Calculated properties

Calculations on La2Ag5PtAl4 (Cmmm, no. 65) with PET-OMat-S (machine-learned potential) yield an enthalpy of formation of -0.42 eV atom⁻¹.
Calculations on In2S2Se (R-3m, no. 166) with rVV10 yield an enthalpy of formation of -0.57 eV atom⁻¹.
With WC, we obtain for AgCuAl4 (P4/mmm, no. 123) (remark: doubtful: it includes the strain energy of another functional's geometry) an enthalpy of formation of -0.13 eV atom⁻¹.
Calculations on RbKCaSnO4 (P2/m, no. 10) with r²SCAN yield an enthalpy of formation of -2.12 eV atom⁻¹.
Calculations on Cs2TaF4 (Fmmm, no. 69) with SCAN+rVV10 yield an enthalpy of formation of -2.30 eV atom⁻¹.
Calculations on BaCaGe2O6 (Fm-3m, no. 225) with RPA@r²SCAN yield an enthalpy of formation of -2.39 eV atom⁻¹.
Calculations on TiPtCuIn (F-43m, no. 216) with HSE yield an enthalpy of formation of -0.60 eV atom⁻¹.
With GGA-PBEsol, we obtain for Sc4S3O5 (Cm, no. 8) an enthalpy of formation of -2.45 eV atom⁻¹.
Calculations on Mg2CdZnO4 (P-42m) with GGA-PBEsol yield an enthalpy of formation of -1.95 eV atom⁻¹.
Calculations on Zr2Pd4ZnAl (P-3m1, no. 164) with AM05 yield an enthalpy of formation of -0.73 eV atom⁻¹.
Calculations on ordered InAs0.25Sb0.75 (P-4m2, no. 115) with r²SCAN yield an enthalpy of formation of -0.26 eV atom⁻¹.
Calculations on Cu2SnTe3 (Imm2, no. 44) with SG4 yield an enthalpy of formation of -0.08 eV atom⁻¹. Measurements on Cu2SnTe3 (phase not stated) find a formation enthalpy of -118.7 kJ/mol (298 K, EMF).
Calculations on Cr6O (P-31m, no. 162) with GAM yield an enthalpy of formation of 0.22 eV atom⁻¹.
Calculations on AuAlSe2 (R-3m, no. 166) with RPA@r²SCAN yield an enthalpy of formation of -0.66 eV atom⁻¹.
Calculations on WCo (P4/mmm, no. 123) with RPA@r²SCAN yield an enthalpy of formation of 0.13 eV atom⁻¹.
With r²SCAN, we obtain for B5N2Sb2As (Cm, no. 8) an enthalpy of formation of 0.37 eV atom⁻¹.